Computed values

thermal ALD of TiN on N/Ti-terminated TiN(100) from TiCpCl3, then NH3, then H2, doses: 10 Pa for 2 s then 100 Pa for 10 s then 100 Pa for 10 s, with 5 s purges | a mean-field microkinetic model on RPBE//rev-vdW-DF2 (worse than guessing on published processes) (remark: this model missed its lab check; the model lacks some of a nitride's states, so a lack of growth may be false; the model has no sink for the precursor's carbon, so any that stays limits growth; no growth of TiN; that may be false, as this functional puts deposition too far uphill) | net N growth per cycle (100 °C) 0.00 atoms/nm² | net Ti growth per cycle (100 °C) 0.00 atoms/nm² | net N growth per cycle (200 °C) 0.00 atoms/nm² | net Ti growth per cycle (200 °C) 0.00 atoms/nm² | net N growth per cycle (300 °C) 0.00 atoms/nm² | net Ti growth per cycle (300 °C) 0.00 atoms/nm²